Si2N2O (space group Cmc21), vacancy of N, charge +1, atom: Si with 1 O at 1.61 Å and 2 N at 1.71 to 1.72 Å, 1.7 Å from the defect / HSE06 ΔSCF on r2SCAN geometries (remark: such values missed their lab check; the frozen core may make Si's shifts 10 to 20% too large) / Si 2p core-electron binding energy shift (ΔCEBE) relative to the pristine lattice: 0.81 eV
interstitial O near the a-Al₂O₃/a-InGa₃Zn₂O₈ interface, host a-Al₂O₃, depth from interface 2: 2.9 Å, bonded neighbors: 2 O at q = +2, 3 Al at q = -2 / HSE06 hybrid DFT (remark: one site in one model; a metastable level; the glass itself may hold the carrier; this method missed its lab check) / defect level (-1/-2) above E_V of a-Al₂O₃: 1.87 eV / E_C − E_t (-1/-2, a-Al₂O₃): 3.57 eV
isolated system of one neutral boron atom and one neutral lanthanum atom, lowest electronic state obtained, classical binary collision, repulsive part of the potential only, lanthanum on boron at rest, incident energy in the lab frame / scalar-relativistic r2SCAN (remark: not checked against measurements) / S_n at 1385 eV: 525 eV Å² / S_n at 4155 eV: 876 eV Å² / S_n at 13850 eV: 1350 eV Å² / S_n at 41549 eV: 1720 eV Å²
Dy₂O₃ (space group Ia3̄), B incorporated on the Dy sublattice, 8a site, 6 O neighbors at an average distance of 2.28 Å, Δμ_B = 0 eV and Δμ_Dy = 0 eV relative to the elemental phases / r2SCAN with HSE06 band edges + a polaron self-interaction correction (remark: the guest's 4f shell is frozen; not checked against measurements) / formation energy in the +1 charge state with the Fermi level at the valence band maximum: 4.03 eV
aqueous cleavage of the Zn-O bond of Zn(OH)(H2O)2-OZn(OH)(H2O)2 (a cluster model of an oxide of In, Ga, Zn or Sn, such as IGZO or ITO) by two HF, route starting with metal binding of the new group, in 1 M pre-associated etchant with 3 extra explicit solvent waters / PBE0-D3(BJ)/SMD//B3LYP-D4 (remark: this method missed its lab check; the metal has fewer neighbors than in many solids, so may react far more easily than its film; the metal may hold too few waters; ωB97M-V's barriers on metals are below measured ones; forms with a further bridge, which can be much lower, were left out) / ΔG‡ at 25 °C (maximum rise in G from the reactants or any prior on- or off-path minimum): 38.1 kJ/mol / base-10 logarithm of the per-bond Eyring rate in s⁻¹ at 25 °C and a pre-associated etchant concentration of 1 mol L⁻¹: 6.1
gaseous InH2(OMe)⁻, doublet, anion of: dihydrido(methoxo)indium / ωB97X-D3(BJ) / zero point energy (ZPE): 1.379 eV / minimum harmonic frequency ω_min: 97 cm-1 / highest harmonic frequency ω_max: 2942 cm-1
gas-phase reaction Si(NMe2)3(OMe) → SiH(NMe2)3 + HCHO / PBE0-D3(BJ) / absolute value of the TS imaginary frequency: 378 cm-1 / transition-state C-H bond length (bond being broken): 1.356 Å / transition-state Si-O bond length (bond being broken): 2.332 Å / interatomic distance between silicon and hydrogen in the transition state, for the bond that forms: 1.642 Å
amorphous HfO2 with 6.7 OH per nm², diethyl sulfide adsorbed, 1.19 nm² cell / optB88-vdW//r2SCAN+rVV10 (remark: not checked against measurements; one patch of a glass that a learned potential made) / energy change on adsorption of the intact molecule (negative if bound): -1.27 eV
hydroxylated β-Ga₂O₃(010) surface (5.8 terminal OH nm⁻², 5.8 bridging OH nm⁻²) after substitution of F for 8.7 OH nm⁻², reaction OH(surface) + HF(g) → F(surface) + H2O(g), A = 1.37 nm² per surface cell / HSE06//r2SCAN+rVV10 (remark: not checked against measurements; a rebuilt layer, which a real surface needn't reach) / coverage-averaged reaction energy, 0 → this coverage: -0.28 eV / mean reaction energy between 5.8 nm⁻² and this coverage: -0.19 eV
Mo (space group Im3̄m), step running along the [11̄0] direction on the (110) facet, vicinal model: unreconstructed (5 5 2̄), single-height steps, terrace width = 7.8 Å / r2SCAN+rVV10 on rescaled PBEsol geometries (remark: this method missed its lab check) / step energy per repeat unit along the edge: 820 meV / step energy per unit length: 184.2 meV/Å
the B20 CoSi(001) / 28.6 O atoms per nm² / B20 CoSi(001) junction, listed from the bottom up, close-packed rows parallel / r2SCAN meta-GGA (remark: this method missed its lab check; an idealized interface; the parted faces rebuild; a lower structure may exist) / separation energy per unit area at the weakest plane: 0.87 J/m2
one Mn atom on free-standing monolayer 1T-TiS2 with one S vacancy in the upper face, at the transition state for passing through / r2SCAN+rVV10 / Δz from the sheet mid-plane (positive upward): -0.44 Å / net atomic charge of Mn from Bader analysis: 0.86 e / site-projected moment of Mn (Hirshfeld scheme): 3.71 μ_B / total magnetization: 1 μ_B / minimum Mn–S distance: 2.23 Å / minimum Mn–Ti distance: 2.52 Å
polar Pca2₁ ZrO₂ with cation-site fractions of 6.25% Lu and 6.25% Ta, zero stress, single Zr₂₈Lu₂Ta₂O₆₄ SQS, single domain, axis 1 ∥ long axis, axis 3 ∥ P (fluorite reference) / r2SCAN+rVV10 (remark: not checked against measurements) / elastic stiffness coefficient c11 (Voigt notation): 370 GPa / elastic stiffness coefficient c22 (Voigt notation): 384 GPa / elastic stiffness coefficient c33 (Voigt notation): 371 GPa / elastic stiffness coefficient c23 (Voigt notation): 125 GPa / elastic stiffness coefficient c13 (Voigt notation): 109 GPa / elastic stiffness coefficient c12 (Voigt notation): 144 GPa
gas-phase reaction Al(N(CH3)2)Cl2 → AlHCl2 + CH3NCH2 / transition-state theory on CCSD(T)//PBE0-D3(BJ) with Lindemann falloff (remark: the same calculation in ωB97M-V missed its lab check on main-group rates; the saddle lies below the separated products) / log10 of the rate constant in s⁻¹ at 300 °C in 100 Pa of N₂: -2.0
Si, substitutional Ni dopant, charge -1, spin 1/2, about Cs symmetry, nucleus: Si with 1 Ni at 2.23 Å and 3 Si at 2.31 to 2.40 Å, 2.23 Å from the atom with the most spin / PBEsol on HSE06 geometries (remark: not the lowest state that a search found; the ground state is unsure; the isotropic part lacks core polarization) / ²⁹Si Fermi contact term: 10.1 MHz / anisotropic ²⁹Si hyperfine constant b (A∥ = a + 2b): 0.67 MHz
Ir lattice-matched in-plane to an Mo(110) substrate / RPBE (remark: the same calculation in r2SCAN+rVV10 missed its lab check on wetting) / wetting energy per atom for monolayer 1 (relative to unstrained bulk metal, negative if wetting is favorable): -0.46 eV / layer 2 addition energy per atom, relative to the equilibrium bulk metal: 0.53 eV / layer 3 addition energy per atom, relative to the equilibrium bulk metal: 0.25 eV / Δγ for the first monolayer, bulk-metal reference: -1.03 J/m2 / mean adatom binding energy in the first ML, gas-phase atom reference (positive = bound): 6.99 eV / energy per atom for the first ML to go subsurface, under the outermost substrate layer: 0.46 eV
Cr substitutional at the S site of freestanding single-layer 2H-WS₂ / rev-vdW-DF2 / stable defect charge q (E_F = midgap): 0.00 e
gaseous VCl3(hmds), hmds: bis(trimethylsilyl)amido / PBE0-D3(BJ) / shortest V-Cl distance, centre to ligand: 2.158 Å / maximum V-Cl distance between the central atom and its ligands: 2.172 Å / V-N bond distance, center to ligand: 1.784 Å / IAO net atomic charge on the central vanadium atom: 1.21 e / q_Bader(V), central atom: 1.90 e
InGaZnO₄ in the amorphous state, In atom (with a share of the trapped electrons; neighbours O at 2.06, 2.22, 2.28 and 2.31 Å; nearest metal Ga at 2.62 Å; 1.58 Å from the defect) at an O vacancy (charge 0; the missing O was bonded to 2 In and 2 Ga; nearest metals In at 1.6 Å, Ga at 2.0 Å, Ga at 2.4 Å, In at 2.6 Å and Zn at 2.9 Å) / r2SCAN meta-GGA (remark: a learned potential made the glass) / change in s-orbital occupation in the atomic sphere relative to the same atom in the defect-free structure: 0.17
NH₃-promoted aqueous-phase hydrolysis of the Ge-Si linkage in the Ge(SiH₃)(OH)₂-SiH₃ cluster representing SiGe, 3 additional explicit H₂O, etchant at 1 mol L⁻¹, associative reaction path / r2SCAN-D4/SMD//B3LYP-D4 (remark: this method missed its lab check) / ΔG_RC relative to isolated reactants (T = 25 °C): 7.7 kJ/mol / G_rel of the 1st intermediate (adduct, T = 25 °C, referenced to separated reactants): 40.8 kJ/mol / relative Gibbs energy ΔG of INT2 (bond cleaved, incoming group bound to the central atom, 25 °C, separated reactants as zero): 96.8 kJ/mol / G_rel of the 3rd TS (H transfer, T = 25 °C, zero at separated reactants): 91.9 kJ/mol / product-complex free energy at 25 °C, referenced to the free reactants: -12.7 kJ/mol
the gas-phase dissociative ionization e⁻ + GaMe2(iPr) → GaMe(iPr) + CH3⁺ + 2 e⁻ / r2SCAN-D4//ωB97X-D3(BJ) (remark: not checked against measurements) / reaction threshold energy from thermochemistry at 0 K: 13.09 eV
gaseous MnO2Cl, name: chlorodioxomanganese / B2GP-PLYP-D3(BJ)//ωB97X-D3(BJ) (remark: not checked against measurements; the double hybrid and the other functionals disagree; a ground state's spin is unsure; spin-contaminated) / VIE: 12.61 eV / ionization energy (adiabatic): 12.33 eV / adiabatic electron affinity EA_ad: 1.99 eV
gaseous SnH2(tBu)⁻, singlet, anion of: (tert-butyl)dihydridotin / ωB97X-D3(BJ) / distance from central Sn to ligand H: 1.798 Å / distance from central Sn to ligand C: 2.252 Å / θ(C–Sn–H): 94 degrees / θ(H–Sn–H): 93 degrees
the aqueous equilibrium [Mn(OH)3(H2O)]⁻ ⇌ [Mn(OH)4]²⁻ + H⁺ / ωB97M-V/SMD//B3LYP-D4 with no outer waters and a literature proton hydration energy (remark: this method missed its lab check; the method's mean absolute error on like measurements is 4.1 log units) / acid dissociation constant (pKa) at 25 °C: 15.1 / standard Gibbs energy of reaction (Δ_rG°) at 25 °C: 86.3 kJ/mol
a free-standing (010) film of 7 cation layers cut from polar orthorhombic (Pca21) ZrO2, polar axis c, bare / r2SCAN+rVV10 (remark: not checked against measurements) / surface formation energy (mean of both faces): 2.1 J/m2 / ΔE_tot w.r.t. the bulk P21/c phase: 546.1 meV per cation / ΔE_bulk of the parent phase relative to the m-phase (P21/c): 34.8 meV per cation / absolute value of the vacuum-level discontinuity across the film: 0.14 eV
amorphous In-Ga-Zn oxide (In:Ga:Zn = 4:2:3), Zn atom (bonded to 5 O; to 4 O without the defect; 3.79 Å from the defect) at an O vacancy holding one H (charge -1; as H on metal; the missing O was bonded to 1 In, 1 Ga and 1 Zn; nearest metals Zn at 1.8 Å, In at 1.8 Å, In at 2.8 Å, In at 2.9 Å and Ga at 3.1 Å) / r2SCAN meta-GGA (remark: such values missed their lab check; a learned potential made the glass; metals trap two of the electrons, and in HSE06 such forms are almost never as stable as charge +1) / ⁶⁷Zn NMR quadrupolar coupling parameter C_Q: 13.8 MHz / asymmetry parameter of the nuclear quadrupole interaction: 0.35
gaseous IrMe2, name: dimethyliridium / binary-encounter-Bethe (BEB) theory on Hartree-Fock orbitals with an ωB97M-V threshold (remark: not checked against measurements; Hartree-Fock's electronic state may differ from DFT's) / maximum total electron-impact ionization cross section: 12.8 Å² / electron energy at the peak of the ionisation cross section: 72 eV
alpha-quartz SiO₂, C interstitial, charge -1, spin 1/2, about C1 symmetry, nucleus: Si with 3 O at 1.62 to 1.63 Å and 1 C at 1.81 Å, 1.81 Å from the atom with the most spin, mean of 2 alike / PBEsol on HSE06 geometries (remark: the isotropic part lacks core polarization) / ²⁹Si Fermi contact term: 35.0 MHz / anisotropic ²⁹Si hyperfine constant b (A∥ = a + 2b): -3.18 MHz
(0001)-oriented α-Al₂O₃ with a hydroxylated surface (15.3 bridging OH sites/nm²), ordered monolayer of the silanetriol C8H20O3Si (O-H* + R-Si(OH)3 → O-Si(OH)2R* + H2O, R = octyl), coverage 5.11 molecules nm⁻², 1 per surface cell / rev-vdW-DF2 (remark: this kind of calculation missed its lab check; the silanes aren't cross-linked) / film thickness from the topmost atom of the uncoated substrate to the topmost atom of the monolayer, ignoring hydrogen: 12.3 Å
the reaction AlHBr* → AlBr* + H* on Al-terminated Al3Ti(110) / harmonic transition-state theory on optB88-vdW//rev-vdW-DF2 (remark: the same calculation in rev-vdW-DF2 missed its lab check on barriers) / log10 of the forward rate constant in s⁻¹ at 200 °C: 9.8 / log10 of the forward rate constant in s⁻¹ at 300 °C: 10.4 / log10 of the forward rate constant in s⁻¹ at 400 °C: 10.9 / log10 k_b (s⁻¹ per site, unit coverages) at 300 °C: 11.0
an isolated pair of neutral Cd and Pt atoms, lowest electronic state found, relative to the separate atoms / scalar-relativistic ωB97M-V (remark: not checked against measurements; lacks spin-orbit coupling, which matters here) / interatomic potential energy U(r) at r = 1.8 Å: 7.596 eV / interatomic potential energy U(r) at r = 2 Å: 1.806 eV / interatomic potential energy U(r) at r = 2.2 Å: -0.415 eV / interatomic potential energy U(r) at r = 2.4 Å: -1.067 eV
a-In–Ga–Zn–O with cation ratio In:Ga:Zn = 1:2:1, Ga atom (bonded to 4 O; 2.84 Å from the defect) at an O vacancy (charge +2; the missing O was bonded to 1 In, 2 Ga and 1 Zn; nearest metals Ga at 2.4 Å, Zn at 2.5 Å, In at 2.5 Å, Ga at 2.8 Å and Ga at 3.6 Å) / HSE06 on r2SCAN geometries (remark: such values missed their lab check; a learned potential made the glass) / ⁷¹Ga quadrupolar coupling constant C_Q: 17.6 MHz